{"compound": "CN4Ta3Ti2", "space_group": "#156", "method": "DFT-HSE06", "calculated band gap [eV]": 0.0}
{"compound": "ScKTe2", "space_group": "P-3m1", "system": "on the lattice of ScAgTe2", "method": "DFT-HSE06", "calculated band gap [eV]": 1.3}
{"compound": "IrRhTaZn", "space_group": "#44", "method": "DFT-PBEsol", "calculated band gap [eV]": 0.0}
{"compound": "magnesium metastannate", "space_group": "#11", "system": "uniaxially strained by -1.6% along [010]", "method": "DFT-HSE06", "calculated band gap [eV]": 4.3, "lab value": "MgSnO3 (phase not stated): optical gap 3.38 eV (film, direct allowed, spray-deposited from 1:1 Mg:Sn solution, annealed at 500 C, Tauc plot)"}
{"compound": "germanium diselenide", "space_group": "#122", "system": "+1.5% (110) biaxial strain", "method": "DFT-HSE06", "calculated band gap [eV]": 2.6, "lab value": "unstrained GeSe2 (amorphous): optical gap 2.18 eV (298 K, Tauc gap)"}
{"compound": "GeS3Sb", "space_group": "#148", "system": "fixed GeSbSe3 cell", "method": "HSE06+D3(BJ)", "calculated band gap [eV]": 1.3}
{"compound": "Ge3Y4Zn", "space_group": "#123", "method": "DFT-HSE06", "calculated band gap [eV]": 0.0}
{"compound": "Ba2H6Mg", "space_group": "#164", "method": "DFT-PBEsol", "calculated band gap [eV]": 2.7}
{"compound": "In2Rh2Sn", "space_group": "#164", "system": "+1.5% (0001) biaxial strain", "method": "HSEsol", "calculated band gap [eV]": 0.0}
{"compound": "CaMgS3Sr", "space_group": "#15", "system": "fixed SrCaMgSe3 cell", "method": "GW (G0W0@r2SCAN)", "calculated band gap [eV]": 4.1}
{"compound": "PSeTi", "space_group": "#71", "method": "r2SCAN+SOC", "calculated band gap [eV]": 0.0}
{"compound": "KLiZrF6", "space_group": "P312", "method": "SCAN0", "calculated band gap [eV]": 10.7}